Calculated properties

r2SCAN meta-GGA run on Fe₈Co₇Pd in Pm3̄m, cubic finished: atomic volume = 11.8 Å³/atom
r2SCAN meta-GGA run on Ca₃LaIr in P4/mmm, tetragonal finished: atomic volume = 36.8 Å³/atom